the precursor complex for gas-phase oxidative addition, Ir(Me-amd)(CO) + H₂O → IrH(Me-amd)(OH)(CO) (singlet; Me-amd: N,N'-dimethylacetamidinate) was studied in ωB97X-D3(BJ), where its O-H distance (bond that the reaction breaks) equals 0.97 Å, its O-H Mayer bond order (bond that the reaction breaks) equals 0.96, its Ir-O distance (bond that the reaction forms) equals 2.17 Å, its Ir-O Mayer bond order (bond that the reaction forms) equals 0.34, its Ir-H distance (bond that the reaction forms) equals 2.62 Å and its Ir-H Mayer bond order (bond that the reaction forms) equals 0.00.